Formula  Symmetry  Case  Theory  Calculated VBM–CBM gap [eV]
NiZr3O  Cmcm  -0.75% (010) biaxial strain  r²SCAN  0.00
SnTiS4  I-4  -  evGW0@PBEsol  2.68
BiLaRb2TeS3  Pm  -  CAM-B3LYP  5.06
Al2Tl2SSe3  P3m1  -2% biaxial strain in the (0001) plane  HISS  0.38